When rhombohedral C$_{6}$H$_{18}$Cr$_{2}$N$_{12}$ (R$\bar{3}$, rhombohedral) (at 2 GPa) is calculated with DFT-r2SCAN, the net magnetic moment is 0.2 μB/atom.
When monoclinic Mo$_{2}$Cr$_{3}$C$_{2}$ (C2/m, monoclinic) is calculated with DFT-PBEsol (remark: without LO-TO splitting), the highest zone-center phonon frequency is 642 cm-1.